Computed values

1. (10-10)-oriented Zn3Co2Hf3 surface [P-62m]: the study of adsorption in HSE06 (starting from r2SCAN's structures) adsorption energy of O by HSE06 -3.041 eV
2. Al2SrO4 [P21]: r2SCAN+rVV10 magnetic moment 0.0 μB per atom
3. Ag2HgGeTe2Se2 [C2]: DFT-HSE06 calculated least direct gap 0.56 eV, calculated band gap with spin-orbit coupling 0.41 eV
4. SrBaO2 [R-3m]: a search for hops corrected in HSE06 (with a learned potential, which alone relaxed some or all structures) migration barrier for interstitial H along the easiest path, by HSE06 0.58 eV
5. CdAg2GeSe4 [I-4]: r2SCAN+rVV10 magnetic moment 0.0 μB per atom
6. Dy4As3S [I4/mmm]: DFT-r2SCAN density 7.99 g/cm³, energy above competing phases 0 meV/atom, states at Fermi level 0.20 per eV per atom
7. CaBa2O3 [P-3m1]: rev-vdW-DF2 calculated band gap 2.3 eV
8. ZrLa2O5 [Pnma]: DFT-r2SCAN shear modulus 53 GPa, Young's modulus 139 GPa
9. HgGeS [P21/m]: DFT-HSE06 calculated least direct gap 0.26 eV, calculated band gap with spin-orbit coupling 0.00 eV
10. (10-11)-oriented Mn6ScGe6 surface [P6/mmm]: RPBE work function 4.4 eV
11. YCu6Si2 [P4/mmm], (112) surface: PET-MAD adsorption energy of whole H2O by a learned potential, which relaxed the structures -0.99 eV
12. Au9Ge2O11N [P1]: DFT-r2SCAN shear modulus 13 GPa, Young's modulus 36 GPa
13. CuPtMg4 [I422]: DFT-r2SCAN volume 18 Å³ per atom
14. SnMgCu2Te4 [I-42m]: DFT-HSE06 complexity factor of the holes in HSE06 1.7, hole mass in HSE06, in the lightest direction 0.46 mₑ, hole mass in HSE06, in the heaviest direction 0.50 mₑ, least vertical distance from the holes' band to the next, near its edge, in HSE06 0.01 eV, assured complexity factor of the holes in HSE06 1.7, assured density-of-states mass of the holes in HSE06 0.68 mₑ
15. (100)-oriented InAg6Sb surface [Pmm2]: RPA, on RPBE's structures adsorption energy of CO in the RPA -0.06 eV
16. (0001)-oriented Mg2P2Se6 surface [R-3]: r2SCAN+rVV10 ionization energy 6.3 eV